First-principles data

Ge(111)–Cl (one Cl per surface Ge) after uptake of 7.2 O per nm², removal of one surface atom as GeO(g), 1.25 nm² slab cell | r²SCAN+rVV10 (remark: not checked against measurements; a rebuilt layer, which a real surface needn't reach; an upper bound) | E_removal (easiest site found, any ligands from the surface): 3.97 eV
Br/W(110) with 7.1 Br atoms nm⁻² adsorbed on the originally clean surface, removal of one surface atom as W(g), 0.85 nm² slab cell | rev-vdW-DF2//r²SCAN+rVV10 (remark: not checked against measurements; an upper bound) | E_removal (easiest site found, any ligands from the surface): 9.66 eV
4H-SiC(0001̄) with a full H monolayer on the surface C atoms, after 12.2 nm⁻² of the H have been replaced by Br, removal of one surface atom as SiBr4(g), 0.98 nm² slab cell | RPBE//r²SCAN+rVV10 (remark: not checked against measurements; a rebuilt layer, which a real surface needn't reach; an upper bound; on the hexagonally stacked one of this polytype's two terraces) | E_removal (easiest site found, any ligands from the surface): -4.29 eV
H-covered GaAs(110) at a coverage of 17.7 H atoms/nm², starting from the clean surface, removal of one surface atom as GaH2(g), 1.35 nm² slab cell | RPBE//r²SCAN+rVV10 (remark: not checked against measurements; a rebuilt layer, which a real surface needn't reach; an upper bound) | E_removal (easiest site found, any ligands from the surface): 2.85 eV
hydroxylated β-Ga₂O₃(010) (5.8 terminal and 5.8 bridging OH/nm²) after adsorption of 5.8 HF/nm², removal of one surface atom as H2O(g), 1.37 nm² slab cell | HSE06//r²SCAN+rVV10 (remark: not checked against measurements; an upper bound; the starting surface has a lower form) | E_removal (easiest site found, any ligands from the surface): 0.76 eV
amorphous Si₂N₂O surface carrying 1.7 NH₂, 3.4 OH and 3.4 NH per nm², with 3.4 HCl per nm² adsorbed, removal of one surface atom as SiCl4(g), 1.18 nm² slab cell | r²SCAN+rVV10 (remark: not checked against measurements; a rebuilt layer, which a real surface needn't reach; an upper bound; one patch of a glass that a learned potential made; the starting surface has a lower form) | E_removal (easiest site found, any ligands from the surface): 6.10 eV
initially bare ZrN(100) after replacing 7.2 N per nm² with O, removal of one surface atom as ZrO2(g), 0.84 nm² slab cell | RPBE//r²SCAN+rVV10 (remark: not checked against measurements; an upper bound) | E_removal (easiest site found, any ligands from the surface): 6.25 eV
(0001) surface of GaN, three quarters of its topmost gallium atoms capped by OH and the remainder by H₂O, following adsorption of 3.8 HCl per square nanometer, removal of one surface atom as NH3(g), 1.05 nm² slab cell | rev-vdW-DF2//r²SCAN+rVV10 (remark: not checked against measurements; a rebuilt layer, which a real surface needn't reach; an upper bound; the polar slab has an unscreened field; the starting surface has a lower form) | E_removal (easiest site found, any ligands from the surface): 1.30 eV
initially clean monoclinic WO₃(001) with 5.5 O per nm² each replaced by 2 F, removal of one surface atom as WO2F2(g), 1.08 nm² slab cell | rev-vdW-DF2//r²SCAN+rVV10 (remark: not checked against measurements; a rebuilt layer, which a real surface needn't reach; an upper bound) | E_removal (easiest site found, any ligands from the surface): 1.57 eV
silicon (100) surface, initially bare with p(2×2) buckled dimers, with 6.8 × 10¹⁴ S atoms/cm² adsorbed, removal of one surface atom as SiS(g), 1.18 nm² slab cell | r²SCAN+rVV10 (remark: not checked against measurements; a rebuilt layer, which a real surface needn't reach; an upper bound) | E_removal (easiest site found, any ligands from the surface): 4.31 eV
initially bare Ta(110), after adsorbing 9.8 Cl per nm², removal of one surface atom as TaCl5(g), 0.92 nm² cell | r²SCAN+rVV10 (remark: not checked against measurements; an upper bound) | E_removal (easiest site found, any ligands from the surface): 8.70 eV
AlN(0001), with three F for every four top Al atoms, after replacing 6.0 N per nm² by 3 F each, removal of one surface atom as AlF3(g), 1.00 nm² slab cell | HSE06//r²SCAN+rVV10 (remark: not checked against measurements; a rebuilt layer, which a real surface needn't reach; an upper bound; the polar slab has an unscreened field) | E_removal (easiest site found, any ligands from the surface): 2.43 eV